| crystal | space group | method | result |
|---|---|---|---|
| CoPS | Pca2₁, orthorhombic | HSE06 | onset of strong absorption (10 per μm) 2.784 eV; reflectance at 589 nm 34.79 %; refractive index at 589 nm 3.876; refractive index at 193 nm 2.375; extinction coefficient at 193 nm 2.366 |
| In₄GaB₂P₇ | Imm2, orthorhombic | HSE06 | onset of strong absorption (10 per μm) 2.729 eV; reflectance at 589 nm 31.12 %; refractive index at 589 nm 3.518; extinction coefficient at 589 nm 0.128; refractive index at 193 nm 1.874; extinction coefficient at 193 nm 3.000 |